DFT results

ordered Ga0.25Al0.75P in P-43m, cubic, In on the Ga site, an ordered alloy by DD-RSH-CAM => shortest In–P bond length, q = 0 2.50 Å, distance of the In atom from the lattice site, charge 0 0.00 Å